{"compound": "Co5V4", "space_group": "I4/mmm, tetragonal", "method": "SevenNet-0 (machine-learned potential)", "formation energy [eV/atom]": -0.16}
{"compound": "ZnHgCd2S4", "space_group": "Pmm2, orthorhombic", "system": "neutral zinc-on-cadmium antisite defect (Zn_Cd), 32-atom cell, μ_i = μ_i(pure element)", "method": "PET-OMAD-S (machine-learned potential)", "formation enthalpy [eV]": -0.32}
{"compound": "6R-TaS2", "space_group": "R3m, rhombohedral", "system": "substitutional cerium on the tantalum site (Ce_Ta) (site 2 of 2), substitution level 1/8", "method": "LDA+SOC", "electronic density of states near the Fermi level (within about 0.4 eV) [states/eV per atom]": 0.572}
{"compound": "BiPd6La", "space_group": "P4/mmm, tetragonal", "system": "substitutional silicon on the bismuth site (Si_Bi), substitution level 1/4", "method": "hybrid DFT (HSE06)", "electronic density of states near the Fermi level (within about 0.4 eV) [states/eV per atom]": 0.275}
{"compound": "TaZr3Se8", "space_group": "R-3m, rhombohedral", "method": "HSE06+D3(BJ)", "theoretical bandgap energy [eV]": 0.00}
{"compound": "In5N2P2Sb", "space_group": "I-4m2, tetragonal", "system": "(100) surface, slab thickness = 3.9 Å", "method": "vdW-DF3-opt2", "theoretical bandgap energy [eV]": 0.16}
{"compound": "Mo3WSe4Te4", "system": "neutral tellurium vacancy (V_Te) (site 2 of 4) in a sheet, 72-atom simulation cell", "method": "r2SCAN+D3(BJ)-ATM", "remark": "doubtful", "ionization potential (IP) [eV]": 5.65}
{"compound": "Ba2MgGa7", "space_group": "P-4m2", "method": "DFT (r2SCAN)", "formation energy [eV/atom]": -0.48}
{"compound": "SnSr2O4", "space_group": "Cmce, orthorhombic", "system": "(110) surface, slab thickness = 7.8 Å", "method": "DFT (r2SCAN)", "E_vac − E_CBM [eV]": 2.19}
{"compound": "ZnGdPO", "space_group": "R-3m, rhombohedral", "system": "(11-20) surface, slab thickness = 9.7 Å", "method": "DFT (r2SCAN)", "ionization potential (IP) [eV]": 4.13}
{"compound": "ordered Zr0.25Ti0.75Pd3", "space_group": "P-3m1, trigonal", "method": "EAM (force field)", "Hill shear modulus [GPa]": 32.69, "Young's modulus E in the Hill approximation [GPa]": 91.09, "highest Γ-point phonon frequency of the simulation cell [1/cm]": 243.0, "mixing energy relative to TiPd3 and ZrPd3 in the P63/mmc structure [meV per atom]": -5.013, "Poisson's ratio (Voigt–Reuss–Hill average)": 0.393, "longitudinal sound velocity v_l (polycrystalline) [km s⁻¹]": 4.367}
{"compound": "Sc4AsPSe2", "space_group": "P2/m, monoclinic", "method": "OFR2", "theoretical bandgap energy [eV]": 0.00}
{"compound": "Mn4C", "space_group": "Pm-3m", "method": "DFT (r2SCAN)", "electronic density of states near the Fermi level (within about 0.4 eV) [states/eV per atom]": 0.756, "spin polarization ratio near the Fermi energy [%]": -28.68, "largest atomic spin magnetic moment [μ_B]": 3.930}
{"compound": "GeTe", "space_group": "P4/m, tetragonal", "system": "(001) surface, slab thickness = 9.9 Å", "method": "AM05", "surface energy per unit area [J/m^2]": 0.36}
{"compound": "CuV3", "space_group": "Cmmm, orthorhombic", "system": "(100) surface, slab thickness = 9.2 Å", "method": "optB88-vdW", "remark": "doubtful: it includes the strain energy of another functional's geometry", "surface energy per unit area [J/m^2]": 2.55}
{"compound": "SnSi15", "space_group": "Cm", "system": "neutral Sn-on-Si antisite (site 4 of 15), 48-atom cell, Sn-rich", "method": "PET-OMat-S (machine-learned potential)", "formation enthalpy [eV]": 0.56}
{"compound": "AlCuNiZr", "space_group": "F-43m, cubic", "method": "hybrid DFT (HSE06)", "electronic density of states near the Fermi level (within about 0.2 eV) [states/eV per atom]": 0.283, "mean Fermi speed [10⁵ m/s]": 5.063}
{"compound": "Nb5Te4", "space_group": "I4/m, tetragonal", "system": "(110) surface, slab thickness = 14.5 Å", "method": "hybrid DFT (HSE06)", "work function Φ [eV]": 3.90}
{"compound": "YIr2O6", "system": "(11-20) film, about 10 Å thick (on the ordered crystal's own axes)", "method": "DFT (LDA)", "remark": "not the ground state", "work function Φ [eV]": 5.83}
{"compound": "Ta2NiPd11Al2", "space_group": "I4/mmm", "method": "DFT (r2SCAN)", "electronic density of states near the Fermi level (within about 0.4 eV) [states/eV per atom]": 0.198, "mixing energy relative to TaPd6Al and TaNi6Al in the P4/mmm structure [meV per atom]": 3.685}
{"compound": "Y3Ni2Si2", "space_group": "Immm", "system": "(010) surface, 6.1 Å film", "method": "DFT (LDA)", "remark": "doubtful: it includes the strain energy of another functional's geometry", "surface energy per unit area [J/m^2]": 1.71}
{"compound": "TcKO3", "space_group": "P21/m, monoclinic", "system": "(001) surface, slab thickness = 13.0 Å", "method": "hybrid DFT (HSE06)", "theoretical bandgap energy [eV]": 2.59}
{"compound": "CuAuRh2Mg4", "space_group": "R-3m, rhombohedral", "system": "substitutional cadmium on the magnesium site (Cd_Mg) (14-fold site), substitution level 1/16", "method": "r2SCAN+SOC", "remark": "doubtful: it includes the strain energy of another functional's geometry", "substitution energy [eV]": 0.56}
{"compound": "ordered CoGe0.2Si0.8", "space_group": "P4/m, tetragonal", "method": "DFT-PBEsol", "remark": "without LO-TO splitting", "maximum zone-center phonon frequency (no LO-TO splitting) [1/cm]": 402}
{"compound": "FeCa2SbO6", "space_group": "P21/c, monoclinic", "system": "neutral helium in an interstitial position (He_i), 40-atom cell, μ_i = μ_i(pure element)", "method": "DFT-PBEsol", "remark": "not the ground state", "formation enthalpy [eV]": 1.63}
{"compound": "Zn3CdS3Te", "space_group": "Cm, monoclinic", "system": "substitutional bismuth on the sulfur site (Bi_S) (site 3 of 3), substitution level 1/12", "method": "DFT (LDA)", "remark": "doubtful: it includes the strain energy of another functional's geometry", "substitution energy [eV]": 2.64}
{"compound": "Pb2K2O3", "space_group": "I213, cubic", "system": "substitutional tin on the lead site (Sn_Pb), substitution level 1/8", "method": "DFT (r2SCAN)", "a-axis length [angstrom]": 8.441, "mean dopant–neighbour distance over the 3 closest atoms [angstrom]": 2.056, "per-atom volume change ΔV/V_0 [%]": -0.319}
{"compound": "Sn3AsTe2", "space_group": "C2/m, monoclinic", "system": "(001) surface, slab thickness = 6.6 Å", "method": "hybrid DFT (HSE06)", "remark": "doubtful: it includes the strain energy of another functional's geometry", "surface energy per unit area [J/m^2]": 0.26}
{"compound": "Fe2PdNi", "space_group": "I4/mmm", "system": "Ru substituting for Fe, 1 in 16", "method": "DFT (r2SCAN)", "electronic density of states near the Fermi level (within about 0.4 eV) [states/eV per atom]": 0.583, "spin polarization ratio near the Fermi energy [%]": -47.81, "total spin magnetic moment of the cell [μ_B]": 53.36, "largest atomic spin magnetic moment [μ_B]": 3.052}
{"compound": "Ga4Zn2Y3", "space_group": "C2/m, monoclinic", "system": "substitutional hafnium on the yttrium site (Hf_Y) (site 2 of 2), substitution level 1/9", "method": "PET-OMAD-S (machine-learned potential)", "substitution energy [eV]": 0.77}
{"compound": "scheelite-type MoBaO4", "system": "substitutional strontium on the barium site (Sr_Ba), dopant: Sr, 25%", "method": "hybrid DFT (HSE06)", "theoretical widest gap in the density of states around E_F [eV]": 5.644, "theoretical gap between the highest occupied and lowest unoccupied levels [eV]": 5.644, "experiment": "undoped MoBaO4 (scheelite, I41/a): optical gap 4.3 eV (powder, solid-state synthesis at 900 C, crystallite size 154 nm, UV-Vis absorption)"}
{"compound": "Sc5Si3", "space_group": "P63/mcm, hexagonal", "system": "substitutional germanium on the scandium site (Ge_Sc) (8-fold site), substitution level 1/20", "method": "hybrid DFT (HSE06)", "electronic density of states near the Fermi level (within about 0.4 eV) [states/eV per atom]": 0.425}